{"formula": "Ru at the Σ11 (113)[1-10] symmetric tilt grain boundary in fcc Cu", "case": "replacing Cu, 1.18 solute atoms per nm²", "xc": "PBEsol + Landauer transport", "remark": "the same calculation in r2SCAN missed its lab check on pure metals' clean boundaries; the solute hardly binds there; the solute's site lies off the boundary plane; may not be converged", "ΔγGB (specific resistance change from the clean GB) [fΩ m²]": 0.167, "RA [fΩ m²]": 0.232, "mean electron reflection probability [%]": 20.8, "Landauer conductance per unit area [×10¹⁵ S/m²]": 0.8994}
{"formula": "Al-decorated bcc Mo Σ11(113)[1-10] symmetric tilt GB", "case": "replacing Mo, 3.04 solute atoms per nm²", "xc": "r²SCAN + Landauer transport", "remark": "this method missed its lab check on pure metals' clean boundaries; may not be converged", "ΔγGB (specific resistance change from the clean GB) [fΩ m²]": 0.237, "RA [fΩ m²]": 1.09, "mean electron reflection probability [%]": 57.2, "Landauer conductance per unit area [×10¹⁵ S/m²]": 0.5226}
{"formula": "Ni at the Σ5 (310)[001] symmetric tilt grain boundary in fcc Rh", "case": "substituting for Rh, 4.38 solute atoms per nm²", "xc": "r²SCAN + Landauer transport", "remark": "this method missed its lab check on pure metals' clean boundaries; the functionals differ widely on the added resistance; what a magnetic solute adds depends strongly on the functional; the functionals differ on the solute's moment; may not be converged", "ΔγGB (specific resistance change from the clean GB) [fΩ m²]": 0.010, "RA [fΩ m²]": 0.534, "mean electron reflection probability [%]": 55.8, "Landauer conductance per unit area [×10¹⁵ S/m²]": 1.045}
{"formula": "interstitial C at the asymmetric 70° grain boundary (10 -6 -4 1)/(8 -6 -2 -9) in hcp Ru", "case": "site ranked 3 of 94 from the most stable by a learned potential, 0.99 solute atoms per nm²", "xc": "r²SCAN + Landauer transport", "remark": "this method missed its lab check on pure metals' clean boundaries", "ΔγGB (specific resistance change from the clean GB) [fΩ m²]": 0.005, "RA [fΩ m²]": 0.765, "R̄ (incident from (10 -6 -4 1) grain) [%]": 51.8, "R̄ (incident from (8 -6 -2 -9) grain) [%]": 57.6, "Landauer conductance per unit area [×10¹⁵ S/m²]": 0.7150}